First-principles data

We ran r²SCAN on TiPtNiZn (space group I-4m2, #119) (remark: doubtful) and found that its 300 K lattice-scattering resistivity in the basal plane is 43.13 μΩ·cm, its phonon-limited resistivity along the c axis at room temperature is 59.57 μΩ·cm, its λ is 0.108 and its electronic mean free path ℓ at room temperature is 16.15 nm. We ran PET-OMat-S (machine-learned potential) on europium dicarbide (space group I4/mmm, #139) (biaxially strained by +3% in the (001) plane) and found that its lowest optical phonon frequency at Γ (imaginary shown as negative) is 191.2 1/cm. We ran optB86b-vdW on Fe₂Zn₂OSe₃ (space group C222, #21) and found that its magnetization M is 0.00 μB per atom. We ran BEEF-vdW on RbLiZnF₆ (space group P312, #149) (-1.5% [0001] uniaxial strain) (remark: doubtful: the average over energy may be far from the value at the Fermi level itself, and can even change the other way) and found that its near-Fermi-level density of states (DOS, window half-width ≈ 0.2 eV) is 1.740 states/eV per atom. We ran HSE06 on Li₃Zr₃Pd₂PtGa₃ (space group Imm2, #44) and found that its calculated Eg is 1.24 eV. We ran HSE06 on Ti4Fe (space group I4/m) (at 12 GPa) and found that its calculated Eg is 0.00 eV. We ran MACE-MPA-0 (machine-learned potential) on Sc2AuAl3 (space group R-3m) (remark: without LO-TO splitting) and found that its ω_max(Γ) is 401 1/cm. We ran PBEsol on Gd3Pd2Rh4In3 (space group Imm2) and found that its magnetization M is 1.79 μB per atom.